First-principles data

SrSb$_{2}$Se$_{4}$ [Fdd2, No. 43], Te substituting for Se (TeSe) (4-fold site), substituted fraction x = 1/16
functional: r2SCAN+D3(BJ)
calculated widest gap in the density of states around E$_{F}$: 1.394 eV
calculated occupied-unoccupied gap: 1.394 eV